Computed values

B2GP-PLYP-D3(BJ)//ωB97X-D3(BJ) run on Ti(OH) + O⁻ channel of DEA to gaseous TiO(OH) (remark: not checked against measurements; a ground state's spin is unsure) finished: thermochemical threshold energy at 0 K = 5.69 eV
PBE0-D3(BJ)//ωB97X-D3(BJ) run on O-loss channel forming MoCl(OH)⁻ in DEA to gaseous MoOCl(OH) (remark: not checked against measurements) finished: thermochemical threshold energy at 0 K = 5.00 eV
CCSD(T)//ωB97X-D3(BJ) run on appearance of O⁺ from gaseous SeOCl₂ under electron impact (co-products: SeCl₂ + 2 e⁻) (remark: not checked against measurements) finished: thermochemical threshold energy at 0 K = 17.19 eV
ωB97M-V//ωB97X-D3(BJ) run on H-loss channel forming SiF₂⁻ in DEA to gaseous SiHF₂ (remark: not checked against measurements) finished: thermochemical threshold energy at 0 K = 1.36 eV